HBr/a-InGaZnO4 (coverage 3.4 nm⁻², clean starting surface), in-plane supercell area: 1.16 nm2; r2SCAN+rVV10 (remark: a rebuilt layer, which a real surface needn't reach; one patch of a glass that a learned potential made); vacuum-level shift ΔE_vac from the unmodified surface, with the slab-interior potential as reference -0.38 eV